| Compound | System | Method | Remark | Result |
|---|---|---|---|---|
| Si substituting for Mo at the coincidence interface of tetragonal MoSi2(110) with Si-terminated 3C-SiC(111) | 1 antisite/0.71 nm², 4:9 surface-cell match, twist angle 0.1°, strain in SiC of -2% and -2.3% | r2SCAN meta-GGA | not checked against measurements; an idealized interface, with no sites tried inside the SiC | segregation energy from a substitutional site in bulk MoSi2 (negative if bound) (most stable site) -3.36 eV |
| Al on Mo sites at the (211) twin boundary in C11b MoSi₂ | substituted for Mo where the boundary is most open, one solute atom per 0.85 nm² of grain boundary | r2SCAN meta-GGA | not checked against measurements | segregation energy from a substitutional site in bulk MoSi2 (negative if bound) -0.65 eV |
| substitutional P on an Mo site at the coincidence interface between tetragonal MoSi₂(110) and O-terminated α-quartz SiO₂(0001) | solute replacing Mo, d = 0.5 Å from the interface plane, solute density 1/1.59 nm⁻², coincidence cell 9:7, twist 19°, ε(SiO₂) = 4.4%, 4% | r2SCAN meta-GGA | not checked against measurements; an idealized interface, with no sites tried inside the SiO2; the partner has distorted | segregation energy from a substitutional site in bulk MoSi2 (negative if bound) -5.77 eV |